Calculations on a Ga atom (bonded to 4 O at 1.81 to 1.88 Å) in non-crystalline In-Ga oxide of metal composition In:Ga = 1:1 (defect-free, quenched sample 2) with LAK on r2SCAN geometries (remark: such values missed their lab check; a learned potential made the glass) yield a ⁷¹Ga quadrupolar coupling constant C_Q of 14.9 MHz.